HSE12 run on FeSi4As2P2 (space group P1) (remark: doubtful: it includes the strain energy of another functional's geometry) finished: energy relative to the composition-weighted average of FeSi4P4 and FeSi4As4 in their P1 forms = 15.50 meV per atom